Calculated properties

Q: What does PBEsol ΔSCF on r2SCAN+rVV10 geometries give for an Al atom (bonded to 3 Cl, and to O of the surface) of intact adsorbed AlCl3 on hydroxylated α-Al2O3(0001), with 15.3 bridging OH per nm² (coverage 0.73 per nm²) (remark: its lab check passed, but had no case like this; its calibration, in a metal, may not carry over)?
A: The aluminum 2p3/2 ionisation energy referred to the adsorbate-free surface's vacuum level after calibration against a single measured line is 79.39 eV.